Computed values

Calculations on Janus monolayer SnGeS2 of SnS type with Ge–S in the top sublayer and Sn–S in the bottom sublayer (in a form with the cell's two metals shifted opposite ways, on the polar form's lattice) with DFT-r2SCAN (remark: not checked against measurements) yield an energy relative to the polar phase of 175.49 meV per 4-atom cell.
With r2SCAN+rVV10, we obtain for Janus monolayer SiGeSe2 of SnS type with Si–Se in the top sublayer and Ge–Se in the bottom sublayer (energy minimum from a 2 × 2 cell search, on the polar lattice, sym. P1) (remark: not checked against measurements; the gap closes away from the polar form, so it's sensitive to the k-mesh; only roughly relaxed, and may have returned to the polar or another known form) an energy relative to the polar phase of -85.00 meV per 4-atom cell.
With DFT-r2SCAN, we obtain for an SnS-type monolayer of PbSnSSe (Sn and Se above, Pb and S below) (in a form with no polar shift, on its own relaxed lattice) (remark: not checked against measurements) an energy relative to the polar phase of 9.83 meV per 4-atom cell.
Calculations on 1L SiGeSeTe (SnS-type, top Si/Se, bottom Ge/Te) (in a form that is relaxed from a start with the two planes slid opposite ways, and the metals close together between the chalcogens, on the polar form's lattice) with DFT (LDA) (remark: not checked against measurements; the gap closes away from the polar form, so it's sensitive to the k-mesh; the gap closes, so it's sensitive to the k-mesh) yield an energy relative to the polar phase of -295.62 meV per 4-atom cell.
Calculations on Janus monolayer Pb2SSe of SnS type with Pb–S in the top sublayer and Pb–Se in the bottom sublayer (diagonally polarized form, fully relaxed) with r2SCAN+rVV10 (remark: not checked against measurements) yield an energy relative to the polar phase of 0.56 meV per 4-atom cell.
Calculations on Janus monolayer SnSiTe2 of SnS type with Si–Te in the top sublayer and Sn–Te in the bottom sublayer (energy minimum from a 3 × 1 cell search, on the polar lattice, sym. P1) with r2SCAN+rVV10 (remark: not checked against measurements; only roughly relaxed, and may have returned to the polar or another known form) yield an energy relative to the polar phase of -23.00 meV per 4-atom cell, a size of the electrostatic potential jump across it of 0.44 V and a height difference h between the uppermost and lowermost atomic planes of 4.93 Å.
Calculations on an SnS-type monolayer of PbGeSe2 (Ge and Se above, Pb and Se below) (in a form with no polar shift, on its own relaxed lattice) with DFT (LDA) (remark: not checked against measurements) yield an energy relative to the polar phase of 59.49 meV per 4-atom cell.
With DFT (LDA), we obtain for an SnS-type monolayer of GeS (at +2% strain along the zigzag axis with the other axis held, in a form that is relaxed from a start with the two planes slid opposite ways, and the metals close together between the chalcogens, on the polar form's lattice) (remark: not checked against measurements) an energy relative to the polar phase of 166.70 meV per 4-atom cell.